DFT (r2SCAN) run on CuAu-I ordered InGaAs2 finished: average electron effective mass = 0.03 m_0
HSE06 with spin-orbit coupling where it matters, over all directions run on beta′-molybdenum(VI) oxide finished: average electron effective mass = 0.69 m_0
DFT (r2SCAN) run on Ca7W4O19 (No. 12) finished: average electron effective mass = 1.32 m_0
HSE06 with spin-orbit coupling where it matters, over all directions run on BeSnP2 (No. 122) finished: average electron effective mass = 0.35 m_0
r2SCAN+rVV10, without spin-orbit coupling, over all directions run on tetragonal strontium molybdate finished: average electron effective mass = 2.88 m_0
r2SCAN, without spin-orbit coupling, over all directions run on lutetium oxyselenide (Lu2O2Se) (No. 164) finished: average electron effective mass = 0.46 m_0
HSE06 with spin-orbit coupling where it matters, over all directions run on MgGeAs2 (I-42d) finished: average electron effective mass = 0.12 m_0